First-principles data

Cu3Al (P63/mmc) by EAM (force field) => energy relative to the Fm-3m structure -87.14 meV/atom
SrHfF6 (R-3m) by PBEsol => energy relative to the Fm-3m structure 69.87 meV/atom
Rb2O (P63/mmc) by SCAN+rVV10 (remark: doubtful: it relaxed to a cell whose proportions differ from the given one's by over 8%) => energy relative to the Fm-3m structure 76.33 meV/atom
Sr2AuSb (P4/mmm) by HSE06 (remark: doubtful: it includes the strain energy of another functional's geometry) => energy relative to the Fm-3m structure 83.04 meV/atom